Computed values

Task: estimate the ωB97M-V/SMD//B3LYP-D4 result for the aqueous cleavage of the Si-O bond of Si(C3H7)(OH)2-OSiH3 (a cluster model of a low-k film or a silane's monolayer) by HF2⁻ (1 M etchant, 3 more waters treated explicitly, associative channel) (remark: this method missed its lab check).
Answer: electronic energy ΔE of the prereaction complex referenced to the free reactants -52.6 kJ mol⁻¹, ΔE$_{elec}$ of TS1 (Si-F formation) vs. separated reactants -15.3 kJ mol⁻¹, E$_{elec}$ rel. to isolated reactants (INT, adduct) -22.9 kJ mol⁻¹, electronic energy of the second transition state (Si–O bond breaking with hydrogen transfer) with respect to the isolated reactants -16.8 kJ mol⁻¹ and electronic energy of the post-reactive complex measured from the reactants at infinite separation -53.8 kJ mol⁻¹

Q: What does ωB97M-V/SMD//B3LYP-D4 give for nucleophilic cleavage of the Si–Cl bond in Si(SiH$_3$)$_3$–Cl (a cluster model for Si following a halogen etch) by the F⁻ anion in aqueous media (1 M etchant, 6 more waters treated explicitly, associative channel) (remark: this method missed its lab check)?
A: The electronic energy ΔE of the prereaction complex referenced to the free reactants is -40.5 kJ mol⁻¹, the E$_{elec}$ rel. to isolated reactants (INT, adduct) is -80.5 kJ mol⁻¹ and the electronic energy of the post-reactive complex measured from the reactants at infinite separation is -96.6 kJ mol⁻¹.

Q: What does ωB97M-V/SMD//B3LYP-D4 give for the H$_2$O$_2$-induced oxidation in water of the Ge–S linkage in a GeH$_2$(OH)–SGeH$_3$ cluster representing GeS$_2$ (microsolvated by 3 additional H2O, c(etchant) = 1 mol/L, oxidation in multiple steps) (remark: this method missed its lab check)?
A: The electronic energy ΔE of the prereaction complex referenced to the free reactants is -39.2 kJ mol⁻¹, the electronic energy of the first intermediate relative to the separated reactants (with the bond whole after the oxidant has split) is -112.1 kJ/mol, the electronic energy change from the isolated reactants to transition state 2 (2 transfers of hydrogen) is -104.6 kJ mol⁻¹, the electronic energy of the second intermediate relative to the separated reactants (with the bond whole after the oxidant has split) is -160.0 kJ/mol, the electronic energy of the third intermediate relative to the separated reactants (adduct after the oxidant has split) is -150.4 kJ/mol and the electronic energy of the fourth transition state relative to the separated reactants (Ge-S breaks and H transfer) is -137.7 kJ/mol.

Q: What does ωB97M-V/SMD//B3LYP-D4 give for Si-O bond breaking by acid hydrolysis (H$_3$O⁺, aqueous) in the Si(OSiH$_3$)$_2$F-OSiH$_3$ cluster model of SiO$_2$ (1 M etchant, 3 more waters treated explicitly, associative channel) (remark: this method missed its lab check; probably too high, as the hydronium must stay beside the bond)?
A: The electronic energy ΔE of the prereaction complex referenced to the free reactants is -31.2 kJ mol⁻¹, the ΔE$_{elec}$ of TS1 (Si-O formation) vs. separated reactants is -2.0 kJ mol⁻¹, the E$_{elec}$ rel. to isolated reactants (INT, adduct) is -6.2 kJ mol⁻¹, the E$_{elec}$ of transition state TS2 (Si–O cleavage with 2-fold H transfer) relative to the sum of the isolated reactant energies is 39.2 kJ mol⁻¹ and the electronic energy of the post-reactive complex measured from the reactants at infinite separation is -13.4 kJ mol⁻¹.